Computed values

With vdW-DF2, we obtain for InGa$_2$TeSe$_2$ [P3m1] (remark: doubtful: the gap is so narrow that the bands may be crossed or inverted) a computed VBM–CBM gap of 0.14 eV.

With HSE06, we obtain for CaHfSiO$_5$ [C2/c] a computed VBM–CBM gap of 6.73 eV.

With LMBJ, we obtain for MnGe3SSe3 [Cm] (remark: not the ground state) a computed VBM–CBM gap of 0.54 eV.

With PBEsol, we obtain for Sn$_6$Ge$_5$Si [P3m1] a computed VBM–CBM gap of 0.00 eV.